First-principles data

With HSE06, we obtain for a C dangling bond (backed by three Si) with added H near the interface of SiO2 on the polar faces of 4H-SiC (model 4) (0.9 Å into the 4H-SiC from interface 2, the C face, (000-1), of 4H-SiC against SiO2) (remark: one site in one model) a total spin magnetisation in charge state 0 of 0.00 μ_B.
Calculations on a vacancy of Mo beside O on Te's site in free-standing monolayer 2H-MoTe2 with HSE06 (remark: the spin is unsure; may be a broken-symmetry spin state; such sites, shapes and spins missed their lab check) yield a total spin magnetization for charge state 0 of 0.0 μ_B, a total spin magnetization for charge state -1 of 1 μ_B and a total spin magnetization for charge state -2 of 0.0 μ_B.
Calculations on N substituting for O, with extra H, close to the interface of amorphous Al2O3 with bixbyite-type In2O3(001) (7.2 Å into the bixbyite In2O3 from interface 1) with HSE06 (remark: one site in one model; the passivant doesn't stay bonded at the defect; its depth differs with its charge) yield a total spin magnetisation in charge state +5 of 1 μ_B and a largest Hirshfeld atomic magnetic moment, on N, in charge state +5 of 0.56 μ_B.
Calculations on a Si dangling bond (backed by three N) with P in place of the Si near the interface of SiO2 on Si3N4 (model 2) (2.3 Å into the amorphous Si3N4 from interface 1) with HSE06 (remark: one site in one model) yield a total spin magnetisation in charge state +1 of 1 μ_B, a shortest bond distance from the P atom, to a neighbouring N, charge state +1 of 1.620 Å, an IAO atomic charge of P for the defect in charge state +1 of 1.43 e and a largest Hirshfeld atomic magnetic moment, on P, in charge state +1 of 0.54 μ_B.